ordered WS1.5Se0.5 (Pmm2), neutral W vacancy (V_W) (site 4 of 4), 24-atom cell, μi = μi(pure element) | MACE-MPA-0+D3(BJ) (machine-learned potential) | E_f 3.97 eV